Relaxed structures from a DFT study of the reaction IrCl3* + H* → IrCl2* + HCl* on Si-terminated IrSi(011) (axes b < a < c) precovered with 12.7 H per nm²

They can include metastable forms and reference structures, such as a clean host or a free molecule. Learned potentials proposed many of the starting structures, and made any amorphous part.

A slab (H20Ir48Si48), relaxed in rev-vdW-DF2 with the first 48 atoms held:
116
Lattice="13.176 0 0 -5.5698 11.9409 0 0 0 25" pbc="T T F"
Si 6.923 2.416 6
Si -0.296 2.818 6
Si 2.237 5.401 6
Si 8.194 5.803 6
Si -2.449 8.386 6
Si 3.507 8.788 6
Si 6.04 11.371 6
Si -1.179 11.774 6
Ir 0.398 0.6 6.788
Ir 4.62 2.107 6.788
Ir 8.888 3.585 6.788
Ir -0.066 5.092 6.788
Ir 4.201 6.571 6.788
Ir 8.423 8.078 6.788
Ir -0.485 9.556 6.788
Ir 3.737 11.063 6.788
Ir 6.696 0.194 7.05
Ir 10.963 1.672 7.05
Ir 2.009 3.179 7.05
Ir 6.277 4.657 7.05
Ir -2.677 6.164 7.05
Ir 1.59 7.643 7.05
Ir 5.812 9.15 7.05
Ir -3.096 10.628 7.05
Si 2.703 0.961 7.837
Si 8.66 1.364 7.837
Si 11.193 3.947 7.837
Si 3.973 4.349 7.837
Si 6.506 6.932 7.837
Si -0.713 7.334 7.837
Si 1.82 9.917 7.837
Si 7.777 10.319 7.837
Si 12.434 0.724 8.916
Si 5.215 1.126 8.916
Si 7.747 3.709 8.916
Si 0.528 4.111 8.916
Si 3.061 6.694 8.916
Si 9.018 7.096 8.916
Si -1.625 9.68 8.916
Si 4.331 10.082 8.916
Ir 10.131 0.415 9.704
Ir 1.222 1.894 9.704
Ir 5.444 3.401 9.704
Ir 9.712 4.879 9.704
Ir 0.758 6.386 9.704
Ir 5.025 7.864 9.704
Ir -3.929 9.371 9.704
Ir 0.339 10.849 9.704
Ir -1.367 2.969 9.95
Ir -1.866 7.471 9.94
Ir 7.509 1.503 9.976
Ir 2.816 4.48 9.958
Ir 7.109 5.939 9.956
Ir 2.427 8.924 9.967
Ir 6.62 10.446 9.953
Ir -2.257 11.907 9.957
Si 3.488 2.274 10.635
Si 9.531 2.62 10.648
Si 4.829 5.616 10.642
Si 7.291 8.244 10.638
Si 0.142 8.598 10.646
Si 2.59 11.226 10.627
Si -4.539 11.585 10.632
Si -1.202 5.268 10.654
Si -0.028 1.826 11.85
Si 8.433 4.841 11.823
Si 1.226 5.234 11.847
Si -0.898 10.773 11.846
Si 5.063 11.184 11.812
Si 5.909 2.255 11.86
Si 3.778 7.804 11.86
Si -3.455 8.197 11.853
Ir -2.695 5.94 12.448
Ir 10.785 1.569 12.48
Ir 1.964 2.998 12.514
Ir 6.132 4.544 12.541
Ir 1.453 7.52 12.535
Ir 5.757 8.981 12.527
Ir -3.229 10.502 12.497
Ir 6.622 0.025 12.571
Ir 3.98 1.001 12.611
Ir -0.668 3.987 12.644
Ir 3.471 5.527 12.616
Ir 7.798 6.979 12.617
Ir -1.221 8.489 12.629
Ir 3.094 9.98 12.634
Ir 7.269 11.508 12.613
Ir 8.154 2.584 12.662
Si 8.927 0.384 13.298
Si 10.219 3.768 13.339
Si 1.718 0.74 13.52
Si 4.189 3.367 13.529
Si 5.53 6.73 13.535
Si 8.004 9.347 13.526
Si 0.825 9.69 13.544
Si -0.522 6.359 13.561
H 6.44 0.176 14.15
H 1.831 3.174 14.095
H 6.349 4.498 14.12
H 1.688 7.451 14.112
H 5.609 9.169 14.103
H -2.996 10.448 14.076
H 4.26 1.113 14.193
H 8.171 2.992 14.235
H -0.282 4.139 14.198
H 3.447 5.841 14.196
H 8.229 7.031 14.172
H -1.275 8.812 14.205
H 3.413 10.159 14.223
H 7.135 11.902 14.172
H 1.591 0.818 15.004
H 4.319 3.279 15.012
H -0.362 6.271 15.042
H 5.39 6.818 15.018
H 8.142 9.263 15.008
H 0.695 9.764 15.028
